Calculated properties

| Formula | Space group | Case | Functional | Remark | Interstitial O–vacancy binding energy without zero-point correction (positive = attractive) [eV] | Trapping energy of interstitial oxygen at the vacancy (positive if trapping is favourable, including r2SCAN zero-point energy) [eV] |
|---|---|---|---|---|---|---|
| niobium diboride (NbB$_{2}$) | P6/mmm | O bound to the B vacancy, O coordinated by 1 B | r2SCAN+rVV10 on rescaled r2SCAN geometries | not checked against measurements; the real crystal is probably full of vacancies, unlike this ideal one | 1.03 | 1.08 |
| Ti$_{2}$CN | I4$_{1}$/amd | O bound to the Ti vacancy, O coordinated to 5 Ti, host C in off-lattice positions | RPBE on rescaled r2SCAN geometries | not checked against measurements; the lowest interstitial has a host atom off its site, which may take a high barrier to reach; in the undisturbed crystal it would dissolve less, bind to vacancies much more strongly and perhaps move faster | 3.97 | 3.97 |